DFT results

compound & system & functional & remark & result \\
\hline
the reaction SiCl3OC(CH3)(CHC(CH3)(O))* → SiCl2OC(CH3)(CHC(CH3)(O))* + Cl* on Ni/Si-terminated NiSi(010) (axes b < a < c) & - & r²SCAN+rVV10//rev-vdW-DF2 & the same calculation in rev-vdW-DF2 missed its lab check; a lower, chelated state may have been missed & activation energy from the adsorbed reactant 0.77 eV \\
amorphous In-Zn-O with In:Zn = 2:1 & O atom (bonded to 4 In at 2.17 to 2.36 Å), defect-free, melt-quenched sample 8 & DFT (r2SCAN) & such values missed their lab check; a learned potential made the glass & nuclear quadrupole coupling constant C_Q of ¹⁷O 1.82 MHz; asymmetry η$_{Q}$ of the quadrupole coupling tensor 0.41 \\
initially bare ZrN(100), after adsorbing 4.8 S per nm² & 0.84 nm² cell & r²SCAN+rVV10 & a rebuilt layer, which a real surface needn't reach & work function (WF) 5.23 eV; ΔWF vs. unmodified surface 2.95 eV \\
argutite (germanium dioxide) & gold substitutional on germanium (Au$_{\mathrm{Ge}}$), most favourable atomic arrangement for each defect charge & DFT (r2SCAN) & not checked against measurements & algebraically smallest eigenvalue of P$_{ij}$, the elastic dipole tensor, in the +1 charge state with E$_{F}$ at the valence-band edge (positive if the crystal expands) 6.8 eV; intermediate principal value of the elastic dipole tensor (positive = expansive) for charge state +1, Fermi level at the VBM 9.2 eV; highest elastic dipole principal value for the defect with charge +1, Fermi level at the top of the valence band (expansion positive) 15.0 eV \\